First-principles data

With GGA-PBEsol, we obtain for AlGaO<sub>3</sub> (space group #155) ((0001) biaxial strain, ε = -2%) a volume per atom of 8.9 Å³/atom.